Calculated properties

Within LAK, the (100) surface of Ag2SiSe3 (Cmc21) (12.0 Å film) is found to have an ionization potential of 5.6 eV.